Simulation summary

Task: estimate the transition-state theory with Eckart tunneling on r²SCAN-D4//ωB97X-D3(BJ) result for the gas-phase oxidative addition Rh(hfac)(CO)2 + CH3CH2I → Rh(C2H5)(hfac)I(CO)2 (hfac: hexafluoroacetylacetonate) (remark: the same calculation in ωB97M-V missed its lab check on rates; may be far slower at low pressure; backside and radical paths weren't searched).
Answer: log10 of the high-pressure-limit rate constant (cm³ molecule⁻¹ s⁻¹) at 100 °C -30.9, log10 of the high-pressure-limit rate constant (cm³ molecule⁻¹ s⁻¹) at 200 °C -27.6, log10 of the high-pressure-limit rate constant (cm³ molecule⁻¹ s⁻¹) at 300 °C -25.4 and log10 of the high-pressure-limit rate constant (cm³ molecule⁻¹ s⁻¹) at 400 °C -23.8

Q: What does transition-state theory with Eckart tunneling on r²SCAN-D4//ωB97X-D3(BJ) give for the gas-phase formation of ZnH2 and C2H6 from ZnH(C2H5) and H2 by protonolysis (remark: the same calculation in ωB97M-V missed its lab check on rates)?
A: The log10 of the high-pressure-limit rate constant (cm³ molecule⁻¹ s⁻¹) at 100 °C is -31.2, the log10 of the high-pressure-limit rate constant (cm³ molecule⁻¹ s⁻¹) at 200 °C is -27.3, the log10 of the high-pressure-limit rate constant (cm³ molecule⁻¹ s⁻¹) at 300 °C is -24.6 and the log10 of the high-pressure-limit rate constant (cm³ molecule⁻¹ s⁻¹) at 400 °C is -22.6.

Q: What does transition-state theory with Eckart tunneling on ωB97M-V//ωB97X-D3(BJ) give for the gas-phase ligand exchange Nb((CH3)3CN)(N(CH3)2)3 + SiH2I2 → Nb((CH3)3CN)(N(CH3)2)2I + SiH2IN(CH3)2 (remark: not checked against measurements; overstated, as the saddle lies below the reactants)?
A: The log10 of the high-pressure-limit rate constant (cm³ molecule⁻¹ s⁻¹) at 100 °C is -12.1, the log10 of the high-pressure-limit rate constant (cm³ molecule⁻¹ s⁻¹) at 200 °C is -13.1, the log10 of the high-pressure-limit rate constant (cm³ molecule⁻¹ s⁻¹) at 300 °C is -13.8 and the log10 of the high-pressure-limit rate constant (cm³ molecule⁻¹ s⁻¹) at 400 °C is -14.3.

Q: What does transition-state theory with Eckart tunneling on PW6B95-D3(BJ)//ωB97X-D3(BJ) give for the gas-phase oxidative addition RuCl2(CO)2 + CH3CH2I → Ru(C2H5)Cl2I(CO)2 (remark: the same calculation in ωB97M-V missed its lab check on rates; may be far slower at low pressure; backside and radical paths weren't searched)?
A: The log10 of the high-pressure-limit rate constant (cm³ molecule⁻¹ s⁻¹) at 100 °C is -20.3, the log10 of the high-pressure-limit rate constant (cm³ molecule⁻¹ s⁻¹) at 200 °C is -19.3, the log10 of the high-pressure-limit rate constant (cm³ molecule⁻¹ s⁻¹) at 300 °C is -18.6 and the log10 of the high-pressure-limit rate constant (cm³ molecule⁻¹ s⁻¹) at 400 °C is -18.1.

Task: estimate the transition-state theory with Eckart tunneling on PBE0-D3(BJ)//ωB97X-D3(BJ) result for the gas-phase protolysis Hf(N(CH3)2)3Cp + N2H4 → Hf(N(CH3)2)2(NH2NH)Cp + HN(CH3)2 (remark: the same calculation in ωB97M-V missed its lab check on rates).
Answer: log10 of the high-pressure-limit rate constant (cm³ molecule⁻¹ s⁻¹) at 100 °C -19.0, log10 of the high-pressure-limit rate constant (cm³ molecule⁻¹ s⁻¹) at 200 °C -18.4, log10 of the high-pressure-limit rate constant (cm³ molecule⁻¹ s⁻¹) at 300 °C -18.0 and log10 of the high-pressure-limit rate constant (cm³ molecule⁻¹ s⁻¹) at 400 °C -17.6

Task: estimate the transition-state theory with Eckart tunneling on CCSD(T)//ωB97X-D3(BJ) result for the gas-phase formation of MoO2(PH2)Cl and HCl from MoO2Cl2 and PH3 by protonolysis (remark: the same calculation in ωB97M-V missed its lab check on rates; its basis overbinds saddles with such heavy atoms, so the barrier is probably too low).
Answer: log10 of the high-pressure-limit rate constant (cm³ molecule⁻¹ s⁻¹) at 100 °C -30.2, log10 of the high-pressure-limit rate constant (cm³ molecule⁻¹ s⁻¹) at 200 °C -26.6, log10 of the high-pressure-limit rate constant (cm³ molecule⁻¹ s⁻¹) at 300 °C -24.2 and log10 of the high-pressure-limit rate constant (cm³ molecule⁻¹ s⁻¹) at 400 °C -22.5

Task: estimate the transition-state theory with Eckart tunneling on PBE0-D3(BJ)//ωB97X-D3(BJ) result for the protonolysis reaction NbF5 + CH3C(O)OH → Nb(CH3C(O)O)F4 + HF in the gas phase (remark: the same calculation in ωB97M-V missed its lab check on rates; overstated, as the saddle lies below the reactants).
Answer: log10 of the high-pressure-limit rate constant (cm³ molecule⁻¹ s⁻¹) at 100 °C -15.0, log10 of the high-pressure-limit rate constant (cm³ molecule⁻¹ s⁻¹) at 200 °C -15.0, log10 of the high-pressure-limit rate constant (cm³ molecule⁻¹ s⁻¹) at 300 °C -14.9 and log10 of the high-pressure-limit rate constant (cm³ molecule⁻¹ s⁻¹) at 400 °C -14.8

Q: What does transition-state theory with Eckart tunneling on PW6B95-D3(BJ)//ωB97X-D3(BJ) give for the homogeneous gas reaction InCl3 + GeH3 → InCl2 + GeH3Cl (abstraction route) (remark: overstated, as the saddle lies below the reactants)?
A: The log10 of the high-pressure-limit rate constant (cm³ molecule⁻¹ s⁻¹) at 100 °C is -11.1, the log10 of the high-pressure-limit rate constant (cm³ molecule⁻¹ s⁻¹) at 200 °C is -11.5, the log10 of the high-pressure-limit rate constant (cm³ molecule⁻¹ s⁻¹) at 300 °C is -11.8 and the log10 of the high-pressure-limit rate constant (cm³ molecule⁻¹ s⁻¹) at 400 °C is -12.0.

Q: What does transition-state theory with Eckart tunneling on ωB97M-V//ωB97X-D3(BJ) give for the vapor-phase ligand metathesis of BH(CH3)2 with SiH4 giving BH2CH3 and SiH3CH3 (remark: not checked against measurements)?
A: The log10 of the high-pressure-limit rate constant (cm³ molecule⁻¹ s⁻¹) at 100 °C is -27.9, the log10 of the high-pressure-limit rate constant (cm³ molecule⁻¹ s⁻¹) at 200 °C is -25.0, the log10 of the high-pressure-limit rate constant (cm³ molecule⁻¹ s⁻¹) at 300 °C is -23.0 and the log10 of the high-pressure-limit rate constant (cm³ molecule⁻¹ s⁻¹) at 400 °C is -21.6.

Task: estimate the transition-state theory with Eckart tunneling on PW6B95-D3(BJ)//ωB97X-D3(BJ) result for the gas-phase protolysis WO2ClF + HF → WO2F2 + HCl (remark: the same calculation in ωB97M-V missed its lab check on rates).
Answer: log10 of the high-pressure-limit rate constant (cm³ molecule⁻¹ s⁻¹) at 100 °C -18.7, log10 of the high-pressure-limit rate constant (cm³ molecule⁻¹ s⁻¹) at 200 °C -17.6, log10 of the high-pressure-limit rate constant (cm³ molecule⁻¹ s⁻¹) at 300 °C -16.9 and log10 of the high-pressure-limit rate constant (cm³ molecule⁻¹ s⁻¹) at 400 °C -16.4

Task: estimate the transition-state theory with Eckart tunneling on r²SCAN-D4//ωB97X-D3(BJ) result for the gas-phase protolysis SiH(CH3)3 + HBr → SiHBr(CH3)2 + CH4 (remark: the same calculation in ωB97M-V missed its lab check on rates).
Answer: log10 of the high-pressure-limit rate constant (cm³ molecule⁻¹ s⁻¹) at 100 °C -30.6, log10 of the high-pressure-limit rate constant (cm³ molecule⁻¹ s⁻¹) at 200 °C -26.9, log10 of the high-pressure-limit rate constant (cm³ molecule⁻¹ s⁻¹) at 300 °C -24.4 and log10 of the high-pressure-limit rate constant (cm³ molecule⁻¹ s⁻¹) at 400 °C -22.7

Task: estimate the transition-state theory with Eckart tunneling on PBE0-D3(BJ)//ωB97X-D3(BJ) result for the addition reaction OsO4 + GeH4 → OsO2(GeH3O)(OH) in the gas phase (remark: not checked against measurements; may be far slower at low pressure).
Answer: log10 of the high-pressure-limit rate constant (cm³ molecule⁻¹ s⁻¹) at 100 °C -19.8, log10 of the high-pressure-limit rate constant (cm³ molecule⁻¹ s⁻¹) at 200 °C -18.3, log10 of the high-pressure-limit rate constant (cm³ molecule⁻¹ s⁻¹) at 300 °C -17.2 and log10 of the high-pressure-limit rate constant (cm³ molecule⁻¹ s⁻¹) at 400 °C -16.4

Q: What does transition-state theory with Eckart tunneling on ωB97M-V//ωB97X-D3(BJ) give for the reaction of ReCl5 with SiHCl3 to form Re(SiCl3)Cl4 and HCl in the gas phase (remark: not checked against measurements; strong spin-orbit coupling is left out)?
A: The log10 of the high-pressure-limit rate constant (cm³ molecule⁻¹ s⁻¹) at 100 °C is -32.1, the log10 of the high-pressure-limit rate constant (cm³ molecule⁻¹ s⁻¹) at 200 °C is -28.4, the log10 of the high-pressure-limit rate constant (cm³ molecule⁻¹ s⁻¹) at 300 °C is -26.0 and the log10 of the high-pressure-limit rate constant (cm³ molecule⁻¹ s⁻¹) at 400 °C is -24.3.

Q: What does transition-state theory with Eckart tunneling on r²SCAN-D4//ωB97X-D3(BJ) give for the vapor-phase ligand metathesis of Si(OCH3)4 with Zn(C2H5)2 giving Si(CH2CH3)(OCH3)3 and Zn(C2H5)(CH3O) (remark: not checked against measurements)?
A: The log10 of the high-pressure-limit rate constant (cm³ molecule⁻¹ s⁻¹) at 100 °C is -27.5, the log10 of the high-pressure-limit rate constant (cm³ molecule⁻¹ s⁻¹) at 200 °C is -25.2, the log10 of the high-pressure-limit rate constant (cm³ molecule⁻¹ s⁻¹) at 300 °C is -23.7 and the log10 of the high-pressure-limit rate constant (cm³ molecule⁻¹ s⁻¹) at 400 °C is -22.6.

Task: estimate the transition-state theory with Eckart tunneling on PW6B95-D3(BJ)//ωB97X-D3(BJ) result for the gas-phase addition WOCl4 + HBr → W(OH)BrCl4 (remark: not checked against measurements; may be far slower at low pressure).
Answer: log10 of the high-pressure-limit rate constant (cm³ molecule⁻¹ s⁻¹) at 100 °C -24.7, log10 of the high-pressure-limit rate constant (cm³ molecule⁻¹ s⁻¹) at 200 °C -22.4, log10 of the high-pressure-limit rate constant (cm³ molecule⁻¹ s⁻¹) at 300 °C -20.8 and log10 of the high-pressure-limit rate constant (cm³ molecule⁻¹ s⁻¹) at 400 °C -19.7

Q: What does transition-state theory with Eckart tunneling on r²SCAN-D4//ωB97X-D3(BJ) give for the vapor-phase ligand metathesis of ReF6 with BH3 giving ReHF5 and BH2F (remark: not checked against measurements; strong spin-orbit coupling is left out)?
A: The log10 of the high-pressure-limit rate constant (cm³ molecule⁻¹ s⁻¹) at 100 °C is -15.7, the log10 of the high-pressure-limit rate constant (cm³ molecule⁻¹ s⁻¹) at 200 °C is -15.1, the log10 of the high-pressure-limit rate constant (cm³ molecule⁻¹ s⁻¹) at 300 °C is -14.6 and the log10 of the high-pressure-limit rate constant (cm³ molecule⁻¹ s⁻¹) at 400 °C is -14.2.

Task: estimate the transition-state theory with Eckart tunneling on CCSD(T)//ωB97X-D3(BJ) result for the gas-phase oxidative addition RhCl(CO)2 + PH3 → RhH(PH2)Cl(CO)2 (remark: the same calculation in ωB97M-V missed its lab check on rates; overstated, as the saddle lies below the reactants; may be far slower at low pressure; the pair may be trapped as a complex; its basis overbinds saddles with such heavy atoms, so the barrier is probably too low).
Answer: log10 of the high-pressure-limit rate constant (cm³ molecule⁻¹ s⁻¹) at 100 °C -9.4, log10 of the high-pressure-limit rate constant (cm³ molecule⁻¹ s⁻¹) at 200 °C -9.6, log10 of the high-pressure-limit rate constant (cm³ molecule⁻¹ s⁻¹) at 300 °C -10.0 and log10 of the high-pressure-limit rate constant (cm³ molecule⁻¹ s⁻¹) at 400 °C -10.4

Task: estimate the transition-state theory with Eckart tunneling on PBE0-D3(BJ)//ωB97X-D3(BJ) result for the vapor-phase ligand metathesis of TaH3(CH3O)2 with AlH3 giving TaH4(CH3O) and AlH2(CH3O) (remark: not checked against measurements; in ωB97M-V at 300 °C it's limited by the products' separation, so only an upper bound; overstated, as the saddle lies below the reactants; the pair may be trapped as a complex).
Answer: log10 of the high-pressure-limit rate constant (cm³ molecule⁻¹ s⁻¹) at 100 °C -18.3, log10 of the high-pressure-limit rate constant (cm³ molecule⁻¹ s⁻¹) at 200 °C -16.0, log10 of the high-pressure-limit rate constant (cm³ molecule⁻¹ s⁻¹) at 300 °C -14.5 and log10 of the high-pressure-limit rate constant (cm³ molecule⁻¹ s⁻¹) at 400 °C -13.4

Task: estimate the transition-state theory with Eckart tunneling on r²SCAN-D4//ωB97X-D3(BJ) result for the gas-phase abstraction Ru(CH3)Cp(CO)2 + NH2 → Ru(CH2)Cp(CO)2 + NH3 (remark: not checked against measurements).
Answer: log10 of the high-pressure-limit rate constant (cm³ molecule⁻¹ s⁻¹) at 100 °C -13.1, log10 of the high-pressure-limit rate constant (cm³ molecule⁻¹ s⁻¹) at 200 °C -13.1, log10 of the high-pressure-limit rate constant (cm³ molecule⁻¹ s⁻¹) at 300 °C -13.1 and log10 of the high-pressure-limit rate constant (cm³ molecule⁻¹ s⁻¹) at 400 °C -13.1

Q: What does transition-state theory with Eckart tunneling on CCSD(T)//ωB97X-D3(BJ) give for the gas-phase protolysis WH3Cl3 + H2 → WH4Cl2 + HCl (remark: the same calculation in ωB97M-V missed its lab check on rates; a lower saddle may exist; its basis overbinds saddles with such heavy atoms, so the barrier is probably too low)?
A: The log10 of the high-pressure-limit rate constant (cm³ molecule⁻¹ s⁻¹) at 100 °C is -29.5, the log10 of the high-pressure-limit rate constant (cm³ molecule⁻¹ s⁻¹) at 200 °C is -25.7, the log10 of the high-pressure-limit rate constant (cm³ molecule⁻¹ s⁻¹) at 300 °C is -23.2 and the log10 of the high-pressure-limit rate constant (cm³ molecule⁻¹ s⁻¹) at 400 °C is -21.5.

Q: What does transition-state theory with Eckart tunneling on PW6B95-D3(BJ)//ωB97X-D3(BJ) give for the bimolecular gas-phase O-transfer step from Ru(CH2CHCHCH2)(CO)2 + N2O to RuO(CH2CHCHCH2)(CO)2 + N2 (remark: the same calculation in ωB97M-V missed its lab check on rates; a far lower saddle may exist)?
A: The log10 of the high-pressure-limit rate constant (cm³ molecule⁻¹ s⁻¹) at 100 °C is -31.0, the log10 of the high-pressure-limit rate constant (cm³ molecule⁻¹ s⁻¹) at 200 °C is -27.3, the log10 of the high-pressure-limit rate constant (cm³ molecule⁻¹ s⁻¹) at 300 °C is -24.8 and the log10 of the high-pressure-limit rate constant (cm³ molecule⁻¹ s⁻¹) at 400 °C is -23.1.

Q: What does transition-state theory with Eckart tunneling on PW6B95-D3(BJ)//ωB97X-D3(BJ) give for the gas-phase reaction Si(CH3)3(N(CH3)2) + SiCl(OSiH3)3 → SiCl(CH3)3 + Si(OSiH3)3(N(CH3)2) (second reactant: a molecular model of a chloride; surface modeled: silica) (remark: not checked against measurements; part of the path wasn't followed, so the barrier may be higher)?
A: The log10 of the high-pressure-limit rate constant (cm³ molecule⁻¹ s⁻¹) at 100 °C is -30.9, the log10 of the high-pressure-limit rate constant (cm³ molecule⁻¹ s⁻¹) at 200 °C is -28.2, the log10 of the high-pressure-limit rate constant (cm³ molecule⁻¹ s⁻¹) at 300 °C is -26.5 and the log10 of the high-pressure-limit rate constant (cm³ molecule⁻¹ s⁻¹) at 400 °C is -25.2.

Task: estimate the transition-state theory with Eckart tunneling on PBE0-D3(BJ)//ωB97X-D3(BJ) result for the gas-phase reaction Al(CH3)3 + SiH3NHSiH3 → Al(N(SiH3)2)(CH3)2 + CH4 (second reactant: a molecular model of an imide bridge; surface modeled: silicon nitride) (remark: not checked against measurements).
Answer: log10 of the high-pressure-limit rate constant (cm³ molecule⁻¹ s⁻¹) at 100 °C -15.6

Task: estimate the transition-state theory with Eckart tunneling on PW6B95-D3(BJ)//ωB97X-D3(BJ) result for the protonolysis reaction MoBr4 + CH3CH(CH3)OH → Mo(CH3CH(CH3)O)Br3 + HBr in the gas phase (remark: the same calculation in ωB97M-V missed its lab check on rates).
Answer: log10 of the high-pressure-limit rate constant (cm³ molecule⁻¹ s⁻¹) at 100 °C -15.9, log10 of the high-pressure-limit rate constant (cm³ molecule⁻¹ s⁻¹) at 200 °C -15.7, log10 of the high-pressure-limit rate constant (cm³ molecule⁻¹ s⁻¹) at 300 °C -15.5 and log10 of the high-pressure-limit rate constant (cm³ molecule⁻¹ s⁻¹) at 400 °C -15.3

Task: estimate the transition-state theory with Eckart tunneling on ωB97M-V//ωB97X-D3(BJ) result for the gas-phase reaction MoH2Cp2 + Si(NH2)4 → MoH2(NH2)Cp + Si(NH2)3(cyclo[CHCHCHCHCH]) (second reactant: a molecular model of an amino group; surface modeled: silicon nitride) (remark: not checked against measurements; another of the model's groups binds in the highest saddle, which may lie too low; a lower saddle may exist).
Answer: log10 of the high-pressure-limit rate constant (cm³ molecule⁻¹ s⁻¹) at 100 °C -50.3, log10 of the high-pressure-limit rate constant (cm³ molecule⁻¹ s⁻¹) at 200 °C -43.0, log10 of the high-pressure-limit rate constant (cm³ molecule⁻¹ s⁻¹) at 300 °C -38.2 and log10 of the high-pressure-limit rate constant (cm³ molecule⁻¹ s⁻¹) at 400 °C -34.9

Q: What does transition-state theory with Eckart tunneling on PBE0-D3(BJ)//ωB97X-D3(BJ) give for the protonolysis reaction RhF6 + (CH3)3CNH2 → Rh((CH3)3CNH)F5 + HF in the gas phase (remark: the same calculation in ωB97M-V missed its lab check on rates; in ωB97M-V at 300 °C it's limited by collisions, so only an upper bound; overstated, as the saddle lies below the reactants)?
A: The log10 of the high-pressure-limit rate constant (cm³ molecule⁻¹ s⁻¹) at 100 °C is -9.5, the log10 of the high-pressure-limit rate constant (cm³ molecule⁻¹ s⁻¹) at 200 °C is -9.5, the log10 of the high-pressure-limit rate constant (cm³ molecule⁻¹ s⁻¹) at 300 °C is -9.4 and the log10 of the high-pressure-limit rate constant (cm³ molecule⁻¹ s⁻¹) at 400 °C is -9.4.

Q: What does transition-state theory with Eckart tunneling on r²SCAN-D4//ωB97X-D3(BJ) give for the gas-phase insertion reaction of SiF2 with SiH2I2 giving SiHF2SiHI2 (remark: the same calculation in ωB97M-V missed its lab check on rates; may be far slower at low pressure)?
A: The log10 of the high-pressure-limit rate constant (cm³ molecule⁻¹ s⁻¹) at 100 °C is -24.9, the log10 of the high-pressure-limit rate constant (cm³ molecule⁻¹ s⁻¹) at 200 °C is -22.7, the log10 of the high-pressure-limit rate constant (cm³ molecule⁻¹ s⁻¹) at 300 °C is -21.3 and the log10 of the high-pressure-limit rate constant (cm³ molecule⁻¹ s⁻¹) at 400 °C is -20.2.

Task: estimate the transition-state theory with Eckart tunneling on CCSD(T)//ωB97X-D3(BJ) result for the gas-phase formation of SiFI3 and HF from SiF2I2 and HI by protonolysis (remark: the same calculation in ωB97M-V missed its lab check on rates; its basis overbinds saddles with such heavy atoms, so the barrier is probably too low).
Answer: log10 of the high-pressure-limit rate constant (cm³ molecule⁻¹ s⁻¹) at 100 °C -39.4, log10 of the high-pressure-limit rate constant (cm³ molecule⁻¹ s⁻¹) at 200 °C -34.0, log10 of the high-pressure-limit rate constant (cm³ molecule⁻¹ s⁻¹) at 300 °C -30.5 and log10 of the high-pressure-limit rate constant (cm³ molecule⁻¹ s⁻¹) at 400 °C -28.0

Q: What does transition-state theory with Eckart tunneling on r²SCAN-D4//ωB97X-D3(BJ) give for the gas-phase ligand exchange MoOCl4 + Ga(CH3)3 → MoO(CH3)Cl3 + Ga(CH3)2Cl (remark: not checked against measurements; overstated, as the saddle lies below the reactants)?
A: The log10 of the high-pressure-limit rate constant (cm³ molecule⁻¹ s⁻¹) at 100 °C is -15.9, the log10 of the high-pressure-limit rate constant (cm³ molecule⁻¹ s⁻¹) at 200 °C is -15.8, the log10 of the high-pressure-limit rate constant (cm³ molecule⁻¹ s⁻¹) at 300 °C is -15.7 and the log10 of the high-pressure-limit rate constant (cm³ molecule⁻¹ s⁻¹) at 400 °C is -15.6.

Task: estimate the transition-state theory with Eckart tunneling on PBE0-D3(BJ)//ωB97X-D3(BJ) result for the vapor-phase ligand metathesis of TiI4 with Ga(CH3)3 giving Ti(CH3)I3 and Ga(CH3)2I (remark: not checked against measurements).
Answer: log10 of the high-pressure-limit rate constant (cm³ molecule⁻¹ s⁻¹) at 100 °C -17.0, log10 of the high-pressure-limit rate constant (cm³ molecule⁻¹ s⁻¹) at 200 °C -16.5, log10 of the high-pressure-limit rate constant (cm³ molecule⁻¹ s⁻¹) at 300 °C -16.2 and log10 of the high-pressure-limit rate constant (cm³ molecule⁻¹ s⁻¹) at 400 °C -15.9

Task: estimate the transition-state theory with Eckart tunneling on r²SCAN-D4//ωB97X-D3(BJ) result for the gas-phase formation of NbH2F3 and HF from NbHF4 and H2 by protonolysis (remark: the same calculation in ωB97M-V missed its lab check on rates).
Answer: log10 of the high-pressure-limit rate constant (cm³ molecule⁻¹ s⁻¹) at 100 °C -33.0, log10 of the high-pressure-limit rate constant (cm³ molecule⁻¹ s⁻¹) at 200 °C -28.0, log10 of the high-pressure-limit rate constant (cm³ molecule⁻¹ s⁻¹) at 300 °C -25.0 and log10 of the high-pressure-limit rate constant (cm³ molecule⁻¹ s⁻¹) at 400 °C -23.0

Q: What does transition-state theory with Eckart tunneling on PBE0-D3(BJ)//ωB97X-D3(BJ) give for the gas-phase protolysis Al(CH3CH(CH3)O)(CH3)(NH2) + NH3 → Al(CH3CH(CH3)O)(NH2)2 + CH4 (remark: the same calculation in ωB97M-V missed its lab check on rates)?
A: The log10 of the high-pressure-limit rate constant (cm³ molecule⁻¹ s⁻¹) at 100 °C is -17.2, the log10 of the high-pressure-limit rate constant (cm³ molecule⁻¹ s⁻¹) at 200 °C is -16.4, the log10 of the high-pressure-limit rate constant (cm³ molecule⁻¹ s⁻¹) at 300 °C is -15.9 and the log10 of the high-pressure-limit rate constant (cm³ molecule⁻¹ s⁻¹) at 400 °C is -15.4.